crystal; space group; functional; elastic constant (C11) [GPa]; elastic constant (C12) [GPa]; elastic constant (C13) [GPa]; elastic constant (C33) [GPa]; elastic constant (C44) [GPa]; elastic constant (C66) [GPa]
LaMnO4; I41/amd; r2SCAN+U; 180; 41.3; 80.4; 292; 35.8; 5.6